Calculations on the aqueous oxidation of the Si-Si bond of SiH(SiH3)2-SiH3 (a cluster model of silicon) by H2O2 (6 further explicit waters, etchant at 1 mol/L, multistep oxidation) with PBE0-D3(BJ)/SMD//B3LYP-D4 (remark: this method missed its lab check; the change with temperature is unreliable) yield a log10 of the Eyring rate per bond in s⁻¹ (80 °C, 1 mol/L of etchant) of -4.6.
With rev-vdW-DF2//r2SCAN+rVV10, we obtain for MeOH adsorbed on α-quartz SiO2(10-10) with 7.6 vicinal silanols per nm² (coverage 0.76 per nm², intact) (remark: the same calculation in r2SCAN+rVV10 missed its lab check) an adsorption energy (negative if bound) of -0.71 eV.
With r2SCAN with a full core hole, we obtain for an O atom (neighbours Ga at 1.85 Å (which has 4 O), Ga at 1.89 Å (4 O), In at 2.13 Å (5 O); 2.38 Å from the defect) at an O vacancy (charge +2; the missing O was bonded to 1 In and 2 Ga; nearest metals Ga at 1.9 Å, In at 2.2 Å, Ga at 2.3 Å, Ga at 3.2 Å and Ga at 3.3 Å) in In-Ga-O in the amorphous phase (In:Ga at. ratio 1:5) (remark: such values missed their lab check; a learned potential made the glass) a shift of the onset of the O K-edge absorption (relative to the same atom without the defect) of 0.06 eV and a shift of the centroid of the O K-edge absorption (relative to the same atom without the defect) of -0.44 eV.
Calculations on Zr on Hf's site next to interstitial N in monoclinic HfO2 (space group P21/c) (charge 0, spin 1/2, about C1 symmetry, nucleus: N with 1 O at 1.38 Å, 2 Hf at 2.18 to 2.21 Å and 1 Zr at 2.73 Å, part of the defect and with the most spin) with HSE06 (remark: this charge is never the stable one) yield a principal ¹⁴N hyperfine value (smallest in size) of -12.0 MHz, a principal ¹⁴N hyperfine value (middle in size) of -14.8 MHz, a principal ¹⁴N hyperfine value (largest in size) of 98.8 MHz and a core-polarization part of the isotropic ¹⁴N hyperfine coupling of -37.4 MHz.
Calculations on an H atom (neighbours Zn at 1.75 Å (which has 3 O), Zn at 1.79 Å (3 O), Zn at 1.90 Å (4 O); nearest O at 2.54 and 2.55 Å) at interstitial H (charge -1; as H on metal; nearest metals Zn at 1.7 Å, Zn at 1.8 Å, Zn at 1.9 Å, Zn at 2.6 Å and Zn at 3.3 Å) in amorphous Ga-Zn oxide (Ga:Zn = 1:2) with LAK on r2SCAN geometries (remark: such values missed their lab check, which had only other elements; a learned potential made the glass; usually not the lowest form at this charge) yield a quadrupole coupling C_Q of ²H of -0.039 MHz and a field-gradient asymmetry η of 0.55.
Calculations on an In substitutional on Mo (In_Mo) in cubic trimolybdenum silicide (space group #223) (rich limits set by the pure elements or spontaneous vacancies, ignoring other compounds) with RPBE on r2SCAN geometries (remark: not checked against measurements) yield a solution energy (Mo-rich, In from bulk In) of 3.32 eV and a solution energy (Si-rich, In from bulk In) of 2.91 eV.
With rev-vdW-DF2, we obtain for the band of the W-O stretch of O bonded to Hf and three W (the 3rd highest in wavenumber of 3 such; one mode per cell) at the reacting site after the step HfCl4 → HfCl3* + Cl* on W(110) bearing 0.5 ML O at threefold hollow sites in a (2×1) arrangement (1.1 nm² cell) (remark: not checked against measurements; the product may have lower forms) an infrared intensity (per cell, field normal to the surface) of 0.3 km/mol.
Calculations on a shorted metal-ferroelectric-metal structure of Pca2_1 ZrO2(111) with Ru(0001) as top and bottom electrodes (6 cation planes thick, hcp Ru strained to fit the film, abrupt single-domain model, polarization counted from cubic fluorite, polarized from bottom to top, with one O vacancy just above cation plane 4 from the bottom (by its place in the cubic fluorite), on a site that is fourfold in the bulk, one per 46 Å², neutral cell) with spin-polarized r2SCAN+rVV10 on geometries relaxed without spin (remark: not checked against measurements) yield a vacancy formation energy (relative to O2 at 0 K, uncorrected) of 6.36 eV.